Within DFT-HSE06, orthorhombic TiAg2K2S4 in C222, No. 21 is found to have a CBM effective mass of 0.83 mₑ.